| Formula | Case | Method | Mass density [g/cc] | Γ-point frequency of the lowest optical branch [1/cm] |
|---|---|---|---|---|
| solid Ti(C18H15As)2Cl4 (C18H15As has SMILES c1ccc([As](c2ccccc2)c2ccccc2)cc1) | molecular crystal, space group P-1, 1 formula unit per primitive cell, an ordered model of a disordered crystal | rev-vdW-DF2 | 1.601 | 37 |